Simulation summary

[MS-PBEl] BaMg3La2 (space group P4/mmm): density of states within about 0.4 eV of the Fermi level = 0.991 states/eV per atom
[r2SCAN] FeB (iron monoboride) (space group Cmcm), Ni substituting for Fe (Ni_Fe), site fraction 1/12: density of states within about 0.4 eV of the Fermi level = 0.470 states/eV per atom, spin polarisation near the Fermi level = -46.63 %, net spin moment of the cell = 20.91 μB, largest spin moment on one atom = 2.165 μB
[HSE06] Sc2NiAl8 (space group P4/mmm), Zr substituting for Sc, 1 in 8: density of states within about 0.4 eV of the Fermi level = 0.264 states/eV per atom
[PBEsol] Hf2MoPd (space group Fm-3m), neutral Pd on the Mo site (Pd_Mo), 32 atoms per supercell: density of states within about 0.4 eV of the Fermi level = 0.612 states/eV per atom
[HSE12s] Rh4NiSi2 (space group R-3m), neutral Rh vacancy (5-fold site), 28-atom cell (remark: doubtful: the cells may be in different spin or electronic states, so their differences needn't come from the stated change): density of states within about 0.4 eV of the Fermi level = 0.444 states/eV per atom
[r2SCAN+D3(BJ)+SOC] CuIn (space group P63/mmc), Cd substituting for In, 1 in 12 (remark: doubtful): density of states within about 0.4 eV of the Fermi level = 0.357 states/eV per atom
[HISS] NiB (space group Cmcm), F substituting for B, 1 in 12: density of states within about 0.4 eV of the Fermi level = 0.207 states/eV per atom
[r2SCAN] Pd5Al6 (space group C2/m), Si substituting for Al (Si_Al) (12-fold site), site fraction 1/30: density of states within about 0.4 eV of the Fermi level = 0.298 states/eV per atom
[r2SCAN] La2CuAuIn6 (space group Amm2): density of states within about 0.4 eV of the Fermi level = 0.327 states/eV per atom, shear modulus (Hill average) = 28.37 GPa, Young's modulus (Hill average) = 75.08 GPa, highest zone-centre vibration of the computed cell = 220.0 cm⁻¹, energy of mixing from LaCuIn3 and LaAuIn3 in the I4mm structure = 1.711 meV/atom, Poisson's ratio (Hill average) = 0.324
[PBEsol] MnNi3Se4 (space group P-43m), S substituting for Se (S_Se), site fraction 1/16 (remark: doubtful: the average over energy may be far from the value at the Fermi level itself, and can even change the other way): density of states within about 0.4 eV of the Fermi level = 0.643 states/eV per atom
[OFR2] BaPd2Al9 (space group P6/mmm), Ni substituting for Pd, 1 in 4: density of states within about 0.4 eV of the Fermi level = 0.346 states/eV per atom
[HSEsol] D019 WIr3 (space group P63/mmc): density of states within about 0.4 eV of the Fermi level = 0.396 states/eV per atom
[BEEF-vdW] Ti4Cr3N7 (space group I4mm), Pb substituting for Ti (Pb_Ti) (site 2 of 4), 12.5% Pb-doped (remark: not the ground state): density of states within about 0.4 eV of the Fermi level = 0.506 states/eV per atom, spin polarisation near the Fermi level = 33.16 %, net spin moment of the cell = 15.24 μB, largest spin moment on one atom = 2.522 μB
[PBEsol] V5Ru6Zn (space group Cmmm): density of states within about 0.4 eV of the Fermi level = 1.061 states/eV per atom, shear modulus (Hill average) = 106.8 GPa, Young's modulus (Hill average) = 283.2 GPa, Poisson's ratio (Hill average) = 0.325, longitudinal speed of sound in a polycrystal = 6.483 km/s, transverse speed of sound in a polycrystal = 3.300 km/s
[LDA] IrCo4Al5 (space group Cmmm), neutral Al vacancy (next to 6 Al and 8 Co), 40-atom cell: density of states within about 0.4 eV of the Fermi level = 0.391 states/eV per atom
[r2SCAN+rVV10+SOC] MgLa2Zn3In4 (space group C222), Ag substituting for In (site 2 of 3), 1 in 12: density of states within about 0.4 eV of the Fermi level = 0.346 states/eV per atom